Calculated properties

PBEsol predicts that trigonal Ba3 Hf1 O9 Sn1 Zr1 [P3m1] has a low-frequency dielectric constant of 33.6.

PET-OMat-S (machine-learned potential) gives Sc3NiCu2 [P4/mmm] an E$_f$ of -0.35 eV per atom.

r2SCAN gives ScZrPd4Ga2 [P-6m2] a lattice parameter a of 4.281 Å, a c lattice constant of 8.575 Å, a volumetric mass density of 8.558 g/cm³ and a nearest-neighbor distance averaged over all atoms of 2.642 Å.

optB88-vdW gives monoclinic Na$_2$LaBiS$_4$ [No. 10] a V/N of 25.1 A^3/atom.

GW (G₀W₀@HSE06) predicts that 4H-zinc monosulfide (under an applied pressure of 5 GPa) has a calculated E$_g$ (direct) of 4.174 eV. When ZnS (4H, P63mc) at ambient pressure is measured, the band gap is 3.85 eV.

PBEsol predicts that trigonal KScMnCl$_6$ [No. 149] has a V/N of 27.6 A^3/atom.

AM05 predicts that hexagonal SrAuSb [No. 187] (remark: without LO-TO splitting) has a highest optical phonon frequency at Γ of 160 1/cm.

MACE-MPA-0 (machine-learned potential) predicts that Ti5Cu [P4/mmm] has a lowest optical phonon frequency at Γ (imaginary shown as negative) of 96.70 1/cm.

r2SCAN predicts that CaInVF6 [P312] (-2.25% uniaxial strain along [0001]) has a V/N of 17.5 A^3/atom.

HISS gives orthorhombic Nb$_3$V [No. 63] a density of states within about 0.2 eV of the Fermi energy of 1.181 states/eV per atom.

r2SCAN+D3(BJ)-ATM gives monoclinic Zn$_2$Sn$_2$GeO$_8$ [No. 5] (remark: doubtful: it includes the strain energy of another functional's geometry) an E$_f$ of -1.72 eV per atom.

HSE06 gives hexagonal thallium cobalt trichloride [No. 194] (-0.8% (10$\bar{1}$0) biaxial strain) (remark: doubtful) a calculated band gap of 3.11 eV.

HSEsol predicts that rhombohedral Ge$_5$Si$_3$ [No. 160] (+2.4% strain applied along the [11$\bar{2}$0] axis) has a V/N of 21.6 A^3/atom.

HSE06 gives orthorhombic La$_2$Y$_2$BiSb [No. 74] a density of states within about 0.4 eV of the Fermi energy of 0.658 states/eV per atom and a ΔE$_{mix}$ vs. P4/nmm LaYBi and P4/nmm LaYSb of 2.100 meV atom⁻¹.

EAM (force field) predicts that gamma-TiAl [P4/mmm] (-2% uniaxial strain along [001]) has a lowest optical phonon frequency at Γ (imaginary shown as negative) of 286.7 1/cm.

LDA gives CaMgZn2Al [I-4m2] (remark: doubtful: it includes the strain energy of another functional's geometry) an E$_f$ of -0.23 eV per atom.